Within r2SCAN+rVV10, the band of the bend of SiH bonded to Ge and two Si (2 modes per cell) beside the reacting site before the step SiHCl3(g) → SiHCl2* + Cl* (at two bonded surface atoms (bare Ge and bare Ge)) on (110)-oriented silicon with hydrogen surface termination outside the reaction site (1.3 nm² cell) is found to have a harmonic freq. (intensity-weighted avg.) of 618 cm^-1 and a vibrational wavenumber in the harmonic approximation with hydrogen exchanged for deuterium of 458 cm^-1.
The B_{Ga}-O_{As} associate in ZB gallium monoarsenide (charge +1, Cs symmetry, local vibrational mode: the 2nd highest of 4) was studied in PBEsol at r2SCAN's lattice (remark: the structure may be metastable in r2SCAN), where its harmonic mode frequency ω (64-site supercell, Brillouin zone sampled at one point) equals 539 cm^-1.
Within DFT-PBEsol, the band of the O-H stretch of OH bonded to Ga (one mode per cell) at the reacting site after the step O-Si(SiCl3)Cl2* + H2O → O-Si(SiCl3)Cl(OH)* + HCl (earlier: Si2Cl6 binds at O-H and loses Cl as HCl; SiCl3 = trichlorosilyl) on amorphous InGaZnO4 with 6.9 OH per nm² (1.2 nm² cell) (remark: such values missed their lab check in r2SCAN+rVV10; one small patch, and a learned potential made the glass; another conformer than in r2SCAN+rVV10; the product may have lower forms) is found to have a harmonic frequency ω of 3696 cm^-1.
Within DFT-PBEsol, the band of the antisymmetric C-H stretch of CH3 bonded to C (the higher in wavenumber of 2 such; one mode per cell) at the reacting site after the step O-MoCl4* + BEt3 → O-MoEtCl3* + BEt2Cl (earlier: MoCl5 binds at O-H and loses Cl as HCl) on hydroxylated α-cristobalite SiO2(101) (single silanols, 4.9 OH/nm²) (1.6 nm² cell) (remark: such values missed their lab check in r2SCAN+rVV10; the product may have lower forms) is found to have a harmonic frequency ω of 3006 cm^-1.
Within DFT-PBEsol, the band of the Hf-O stretch of OH bonded to two Hf (mixed with the bend of OH bonded to two Hf; the higher in wavenumber of 2 such; one mode per cell) at the reacting site after the step O-H* + HfBr4 → O-HfBr3* + HBr on hydroxylated m-HfO2(-111) surface (OH coverage: 2.3 nm⁻² terminal, 2.3 nm⁻² bridging) (1.3 nm² cell) (remark: such values missed their lab check in r2SCAN+rVV10; the product may have lower forms; less sure, as it couples to atoms that were held) is found to have a harmonic frequency ω of 597 cm^-1.
The C_{Ge}-O_{i} associate in diamond-cubic germanium (at the measured lattice, charge 0, Cs symmetry, local vibrational mode: the 2nd highest of 5) was studied in RPBE, where its harmonic mode frequency ω (64-site supercell, Brillouin zone sampled at one point) equals 609 cm^-1.
Within HSE06 at r2SCAN's lattice, the C_{O}-La_{Zr} associate in ordered Hf0.5Zr0.5O2 (space group Pc) (polar orthorhombic phase, Hf and Zr in alternate (001) planes, charge -1, at a 4-fold site of O, C1 symmetry, local vibrational mode: the only one, an asymmetric Hf-C-Zr stretch) (remark: its lab check passed, but had no case like this) is found to have a harmonic frequency ω of 873 cm^-1.
Within r2SCAN+rVV10, the band of the antisymmetric deformation of CH3 bonded to N (the higher in wavenumber of 2 such; 2 modes per cell) at the reacting site after the step SiMe3(NMe2) → SiMe3* + NMe2* on bare (111)-oriented Cu (0.9 nm² cell) (remark: such values missed their lab check in r2SCAN+rVV10; the product may have lower forms) is found to have a harmonic freq. (intensity-weighted avg.) of 1484 cm^-1 and a vibrational wavenumber in the harmonic approximation with hydrogen exchanged for deuterium of 1072 cm^-1.
Re on W's site next to interstitial H in 2H-WSe2 (space group P63/mmc) (2H polytype, at the measured lattice, charge 0, C2v symmetry, local vibrational mode: the 2nd highest of 3) was studied in RPBE, where its harmonic frequency ω equals 1227 cm^-1.
Within rev-vdW-DF2, the band of the antisymmetric C-H stretch of CH3 bonded to N (the highest in wavenumber of 3 such; 2 modes per cell) at the reacting site after the step Ta(NMe2)5 → Ta(NMe2)4* + NMe2* on bare (0001)-oriented Ru (1.0 nm² cell) (remark: such values missed their lab check in r2SCAN+rVV10; the product may have lower forms) is found to have a harmonic freq. (intensity-weighted avg.) of 3023 cm^-1.
The band of the C-C stretch of CH bonded to two C (mixed with the bend of CH bonded to two C; the highest in wavenumber of 4 such; one mode per cell) at the reacting site after the step RuCp2 → Ru(C5H5)* + C5H5* on bare (111)-oriented Al (1.1 nm² cell) was studied in rev-vdW-DF2 (remark: such values missed their lab check in r2SCAN+rVV10; the product may have lower forms), where its harmonic frequency ω equals 1434 cm^-1.
The P_{In}-Vac_{In} associate in ZB indium monophosphide (charge -1, Cs symmetry, local vibrational mode: the 3rd highest of 10 found about its light atoms) was studied in HSE06 at r2SCAN's lattice (remark: further local modes may be missing), where its harmonic mode frequency ω (64-site supercell, Brillouin zone sampled at one point) equals 390 cm^-1.
The C_{Al}-Zn_{Al} associate in sapphire (aluminum(III) oxide) (charge +1, C1 symmetry, local vibrational mode: the 2nd highest of 3) was studied in RPBE at r2SCAN's lattice (remark: its lab check passed, but had no case like this), where its harmonic frequency ω equals 1345 cm^-1.
The Hf_{Ge}-P_{Ge} associate in alpha-quartz germanium(IV) oxide (space group P3121) (charge +1, C1 symmetry, local vibrational mode: the 3rd highest of 9, mainly a stretch of O-P) was studied in DFT-r2SCAN (remark: its lab check passed, but had no case like this), where its harmonic frequency ω equals 1066 cm^-1 and its ¹⁸O-labelled mode wavenumber in the harmonic approximation (label replacing one ¹⁶O at 1.55 Å from the P of the defect) equals 1051 cm^-1.
The Vac_{S}-H_{i} associate in zincblende zinc monosulfide (space group F-43m) (charge +1, C2v symmetry, local vibrational mode: the 3rd highest of 3, a bend or wag of H across its bonds to Zn and Zn) was studied in RPBE at r2SCAN's lattice, where its harmonic mode frequency ω (64-site supercell, Brillouin zone sampled at one point) equals 592 cm^-1.
The Se_{S}-H_{i} associate in 2H-moly disulfide (space group P63/mmc) (2H polytype, at the measured lattice, charge 0, C1 symmetry, local vibrational mode: the highest of 3, mainly a stretch of S-H) was studied in DFT-r2SCAN, where its harmonic frequency ω equals 2079 cm^-1, its harmonic LVM frequency ω after D-for-H substitution at the defect equals 1489 cm^-1 and its vibrational frequency in the harmonic approximation with one sulfur-32 atom 1.40 Å from the defect's hydrogen replaced by sulfur-34 equals 2078 cm^-1.
Within rev-vdW-DF2, the band of the skeletal bend at C bonded to three C and Ru (mixed with the C-C stretch of CH2 bonded to two C; skeletal bend at CH bonded to two C and Ru; the lower in wavenumber of 2 such; one mode per cell) at the reacting site after the step Ru(EtCp)2 → C14H17Ru* + H* (Ru(EtCp)2 dissociates at a C-H bond of an ethyl's CH3) on bare (111)-oriented Ir (1.0 nm² cell) (remark: such values missed their lab check in r2SCAN+rVV10; the product may have lower forms) is found to have a harmonic frequency ω of 589 cm^-1.
Ge on Y's site next to interstitial H in cubic Y2O3 (space group Ia-3) (charge 0, C1 symmetry, local vibrational mode: the highest of 3, mainly a stretch of O-H) was studied in DFT-r2SCAN (remark: rough, as the stretch pulls hard on its neighbours), where its harmonic frequency ω equals 2945 cm^-1, its harmonic LVM frequency ω after D-for-H substitution at the defect equals 2144 cm^-1 and its ¹⁸O-labelled mode wavenumber in the harmonic approximation (label replacing one ¹⁶O at 1.00 Å from the H of the defect) equals 2936 cm^-1.
The P_{Ga} defect in zincblende gallium monophosphide (space group F-43m) (charge +1, Td symmetry, local vibrational mode: the highest of 2, mostly of atoms other than the defect's P, in a phonon gap) was studied in PBEsol at r2SCAN's lattice (remark: its lab check passed, but had no case like this; the cell may be too small), where its harmonic mode frequency ω (64-site supercell, Brillouin zone sampled at one point) equals 270 cm^-1.
The band of the O-H stretch of OH bonded to three La (3 modes per cell) at the reacting site before the step O-H* + HfCl4 → O-HfCl3* + HCl on hydroxylated (0001) surface of hexagonal La2O3 with 10.0 OH groups per square nanometer (1.2 nm² cell) was studied in r2SCAN+rVV10 (remark: such values missed their lab check in r2SCAN+rVV10; one of several forms of this termination), where its harmonic freq. (intensity-weighted avg.) equals 3810 cm^-1, its anharmonic wavenumber ν̃_anh (Morse approximation) equals 3622 cm^-1 and its vibrational wavenumber in the harmonic approximation with hydrogen exchanged for deuterium equals 2774 cm^-1.
The B_{C}-F_{i} associate in 4H-carborundum (space group P63mc) (4H polytype, charge +1, Cs symmetry, local vibrational mode: the highest of 2, mainly a stretch of F-B) was studied in DFT-r2SCAN (remark: may lie within the host's longitudinal optical band), where its harmonic frequency ω equals 1009 cm^-1 and its harmonic wavenumber ν̃ after ¹¹B → ¹⁰B isotope substitution of the defect boron atom equals 1032 cm^-1.
Within DFT-PBEsol, the band of the scissor of NH2 bonded to Hf (mixed with the scissor of NH2 bonded to Hf and Si; 2 modes per cell) at the reacting site after the step N-H* + N-Hf(NH2)3* → (N)2Hf(NH2)2* + NH3 (earlier: HfCl4 binds at N-H and loses Cl as HCl, then NH3 replaces the grafted group's Cl with NH2, releasing HCl (three times)) on β-Si3N4(0001) with 6.0 NH2 and 6.0 NH per nm² (1.5 nm² cell) (remark: such values missed their lab check in r2SCAN+rVV10; the product may have lower forms) is found to have a harmonic freq. (intensity-weighted avg.) of 1467 cm^-1.
Within DFT-r2SCAN, the Cd_{Ga}-F_{i} associate in wurtzite gallium mononitride (space group P63mc) (charge -1, C1 but nearly Cs symmetry, local vibrational mode: the highest of 8, mostly of atoms other than the defect's F) is found to have a harmonic frequency ω of 842 cm^-1 and a harmonic vibrational frequency with one ¹⁴N atom 2.34 Å from the defect's F replaced by ¹⁵N of 819 cm^-1.
The Vac_{Ti}-H_{i} associate in antiferrodistortive strontium titanium trioxide (charge -3, C1 but nearly Cs symmetry, local vibrational mode: the only one, mainly a stretch of O-H) was studied in PBEsol at r2SCAN's lattice (remark: the perfect host has unstable modes in r2SCAN), where its harmonic frequency ω equals 3441 cm^-1.